Computed values

At the harmonic transition-state theory on optB88-vdW//rev-vdW-DF2 level, the reaction Me-amd* → CH3NC(CH2)NCH3* + H* on Ru(10-11) (Me-amd: N,N'-dimethylacetamidinate) (remark: the same calculation in rev-vdW-DF2 missed its lab check on barriers) shows a log10(kf/s⁻¹) at 200 °C of 6.3, a log10(kf/s⁻¹) at 300 °C of 7.4, a log10(kf/s⁻¹) at 400 °C of 8.2 and a common logarithm of the rate constant of the back reaction in s⁻¹ per site, at 300 °C and unit coverages of 6.0.